Computed values

Compound & Symmetry & Functional & Net moment [μB/atom] \\
\hline
Mn2Co3Ni3 & P-4m2 & revTPSS & 1.47 \\